Computed values

r2SCAN predicts that He migration by the interstitial mechanism in Ir (space group Fm-3m) (at the highest saddle for diffusion in three dimensions, He next to 2 Ir) has a d_min(He-Ir) of 1.68 angstrom, a shortest distance from He to any Ir site of the undistorted host lattice of 1.36 angstrom and a jump length λ of the helium atom of 1.30 angstrom.